DFT results

Task: estimate the r2SCAN+rVV10 result for an isolated slab with 6 metal-atom layers built from bulk non-polar Pbcn Hf0.5Zr0.5O2 in the (100) orientation ((hkl) in the 4.9 × 5.7 × 5.2 Å cell setting, Hf/Zr ordered in alternate planes, in-plane εxx = εyy = +3%, no adsorbates) (remark: not checked against measurements; the k-mesh can miss a band edge).
Answer: mean electron affinity χ of the two faces, referenced to the bulk conduction band minimum 3.25 eV

Q: What does one-shot HSE06 on r2SCAN+rVV10 orbitals and geometries give for a free-standing (011) slab of polar orthorhombic (Pca21) HfO2 with 8 cation layers (polar axis along c, 3 O replaced by NH on each surface per 37 Å² cell) (remark: not checked against measurements; sensitive to the arrangement of H; the k-mesh can miss a band edge)?
A: The EA (bulk band edge, positive polar face) is -0.60 eV and the E_vac − E_CBM(bulk) at the negative polar face is 0.71 eV.